[DFT (r2SCAN)] Mg₂PtO₄ in Imma, No. 74: splitting of the top two valence bands = 0.46 eV
[DFT (r2SCAN)] Pb₄SnF₁₀ in R3̄m, No. 166: splitting of the top two valence bands = 1.07 eV
[r²SCAN+rVV10] C₁₂H₁₈N₂O₄ in P2₁, No. 4: splitting of the top two valence bands = 0.06 eV
[DFT (r2SCAN)] YN in P63/mmc: splitting of the top two valence bands = 1.20 eV
[r²SCAN+rVV10] KLi2(OH)3 in P21/m: splitting of the top two valence bands = 0.00 eV
[DFT (r2SCAN)] BaLaGa₃O₇ in Cmm2, No. 35: splitting of the top two valence bands = 0.00 eV
[r²SCAN+rVV10] Pr3Au3Sb4 in I-43d: splitting of the top two valence bands = 0.00 eV
[DFT (r2SCAN)] AgIn(SO4)2 in R-3: splitting of the top two valence bands = 0.00 eV
[DFT (r2SCAN)] GeSi₁₅ in P1̄, No. 2: splitting of the top two valence bands = 0.00 eV
[r²SCAN+rVV10] Cs2Mg2SbAs in P4mm: splitting of the top two valence bands = 0.00 eV
[r²SCAN+rVV10] C₁₀H₁₄ in P2₁/c, No. 14: splitting of the top two valence bands = 0.37 eV
[DFT (r2SCAN)] Sr₃Sc₂O₅Se in P4/mmm, No. 123: splitting of the top two valence bands = 0.00 eV
[DFT (r2SCAN)] FrP2IO8 in C2/m: splitting of the top two valence bands = 0.69 eV
[DFT (r2SCAN)] Rb₂Zr(PO₄)₂ in P3̄, No. 147: splitting of the top two valence bands = 0.00 eV
[r²SCAN+rVV10] Sr₄SiP₄ in P4₂/nmc, No. 137: splitting of the top two valence bands = 0.00 eV
[r²SCAN+rVV10] Zr₂AtCl₅ in Amm2, No. 38: splitting of the top two valence bands = 2.56 eV
[DFT (r2SCAN)] NaBiSi₂O₆ in C2/c, No. 15: splitting of the top two valence bands = 0.10 eV
[r²SCAN+rVV10] MgZnTe₂ in Pmn2₁, No. 31: splitting of the top two valence bands = 0.00 eV
[r²SCAN+rVV10] LiTlSe₂ in I4̄2d, No. 122: splitting of the top two valence bands = 0.00 eV
[DFT (r2SCAN)] HgGa₄P₄Se in R3m, No. 160: splitting of the top two valence bands = 0.00 eV
[r²SCAN+rVV10] Ba₄AsH₅ in C2/m, No. 12: splitting of the top two valence bands = 0.33 eV
[r²SCAN+rVV10] Tl3La2TbS6 in C2/m: splitting of the top two valence bands = 1.04 eV
[r²SCAN+rVV10] Ba4SbAsI2 in P2/m: splitting of the top two valence bands = 0.12 eV
[r²SCAN+rVV10] Hg₃ZnCl₈ in R3̄m, No. 166: splitting of the top two valence bands = 0.00 eV
[DFT (r2SCAN)] In2SnS4 in Cmcm: splitting of the top two valence bands = 0.16 eV
[DFT (r2SCAN)] SrCPH₆I₃ in Pm, No. 6: splitting of the top two valence bands = 0.02 eV
[DFT (r2SCAN)] Na3Sc3ZrS8 in R-3m: splitting of the top two valence bands = 0.00 eV
[DFT (r2SCAN)] P2Te2O9 in Cc: splitting of the top two valence bands = 0.08 eV
[DFT (r2SCAN)] Rb₃La₂YO₆ in C2/m, No. 12: splitting of the top two valence bands = 0.04 eV
[DFT (r2SCAN)] CaAu₂F₈ in P4/mcc, No. 124: splitting of the top two valence bands = 0.00 eV
[DFT (r2SCAN)] SrLaAuS₃ in Cmcm, No. 63: splitting of the top two valence bands = 0.00 eV
[r²SCAN+rVV10] Cs₃La₂TbSe₆ in C2/m, No. 12: splitting of the top two valence bands = 0.00 eV